We ran PET-OMAD-S (machine-learned potential) on ordered Mo<sub>0.5</sub>W<sub>0.5</sub>TiSiGe<sub>3</sub> (space group C2) and found that its transverse wave speed c<sub>T</sub> in a polycrystalline solid is 3.507 km/s and its Θ<sub>D</sub> (elastic) is 471.8 K.

We ran GFN1-xTB (tight binding) on WMo<sub>2</sub>Se<sub>6</sub> (space group Cm) (pressurized to 1 GPa) (remark: doubtful: it relaxed to a cell whose proportions differ from the given one's by over 8%) and found that its V/N is 19.1 A^3/atom.

We ran PET-OMat-S (machine-learned potential) on ordered Sc<sub>0.25</sub>In<sub>0.25</sub>Al<sub>0.5</sub>N (space group C2/m) and found that its ΔE<sub>f</sub> is -0.95 eV/atom.

We ran r²SCAN on ordered Hg<sub>0.2</sub>Cd<sub>0.8</sub>S<sub>0.2</sub>Se<sub>0.8</sub> (space group Imm2) (remark: without LO-TO splitting) and found that its highest phonon wavenumber at q = 0 (without LO–TO splitting) is 250 cm-1.

We ran GGA-PBEsol on ordered Hg<sub>0.75</sub>Zn<sub>0.25</sub>S<sub>0.75</sub>Te<sub>0.25</sub> (space group R3m) and found that its bulk modulus K is 56 GPa.

We ran DFT-LDA on SnAlTa (space group Imma) and found that its computed band gap E<sub>g</sub> is 0.00 eV.

We ran SOGGA11 on ordered Mg<sub>2</sub>Sn<sub>0.5</sub>Si<sub>0.5</sub>O<sub>4</sub> (space group F-43m) and found that its ΔE<sub>f</sub> is -2.08 eV/atom.

We ran GGA-PBEsol on AgAuSb<sub>4</sub> (space group P2/m) and found that its theoretical density is 8.999 g/cm3, its mean nearest-neighbour (NN) spacing is 2.809 Å, its unit-cell parameter a is 5.032 Å, its cell length b is 4.054 Å, its unit cell dimension c is 7.162 Å and its lattice parameter β (conventional cell) is 90.61 deg.

When hexagonal lithium peroxide (uniaxial [11-20] strain of -1%) is calculated with WC, the strain energy E<sub>s</sub> is 0.372 meV per atom and the σ<sub>uniaxial</sub> (tensile > 0) is -1.471 GPa.

When lithium iodide (space group P-3m1) (uniaxial [1-100] strain of +1%) is calculated with DFT-LDA, the computed band gap E<sub>g</sub> is 3.88 eV. Experiment gives unstrained LiI (Fm-3m) a band gap of 6.0 eV.

When TiSi2-type Al<sub>2</sub>Ru is calculated with GGA-PBEsol, the lowest zone-center optical phonon frequency (negative if imaginary) is 132.6 cm-1.

When Cd<sub>3</sub>Hg<sub>3</sub>S<sub>5</sub>Se (space group P3m1) is calculated with TASK, the CBM effective mass is 0.11 m_e.

We ran GGA-PBEsol on Pb<sub>4</sub>MgS<sub>5</sub> (space group Immm) and found that its V/N is 24.2 A^3/atom.

We ran HSE on Nb<sub>5</sub>Ti (space group P-6m2) and found that its V/N is 18.0 A^3/atom.

We ran r²SCAN on GaIn<sub>2</sub>BSb<sub>4</sub> (space group Pmm2) and found that its theoretical density is 5.734 g/cm3, its mean nearest-neighbour (NN) spacing is 2.535 Å, its unit-cell parameter a is 4.290 Å, its cell length b is 8.607 Å, its unit cell dimension c is 6.254 Å and its mean first-shell distance at the Sb site is 2.553 Å.

When ThSrF<sub>6</sub> (space group R-3) is calculated with HSE, the computed lowest direct band-gap energy E<sub>dir</sub> is 8.741 eV.

When ordered Sr<sub>0.75</sub>Ba<sub>0.25</sub>S (space group Cmmm) is calculated with GGA-PBEsol (remark: without LO-TO splitting), the highest phonon wavenumber at q = 0 (without LO–TO splitting) is 250 cm-1.

We ran HSE on MgCaSe<sub>2</sub> (space group R-3m) and found that its computed lowest direct band-gap energy E<sub>dir</sub> is 3.611 eV.

When Pb3CdSeTe3 (space group Amm2) is calculated with DFT-LDA (remark: without LO-TO splitting), the highest phonon wavenumber at q = 0 (without LO–TO splitting) is 139 cm-1.

When Sn3ZrSe8 (space group P-3m1) is calculated with rVV10, the ΔE<sub>f</sub> is -0.55 eV/atom.

We ran PET-OMat-S+D3(BJ) (machine-learned potential) on Ga<sub>6</sub>Se<sub>5</sub>S (space group Cm) and found that its V/N is 24.1 A^3/atom.

We ran PBEsol+SOC on NiCu<sub>2</sub>Mo (space group P4/mmm) and found that its computed band gap E<sub>g</sub> is 0.00 eV.

When In<sub>2</sub>HgSrGe (space group I4mm) ((110) in-plane biaxial strain of -1.6%) is calculated with GGA-PBEsol (remark: without LO-TO splitting), the highest phonon wavenumber at q = 0 (without LO–TO splitting) is 198 cm-1.

We ran r2SCAN+rVV10 on Ge<sub>2</sub>BiNbO<sub>6</sub> (space group R3) and found that its V/N is 15.8 A^3/atom.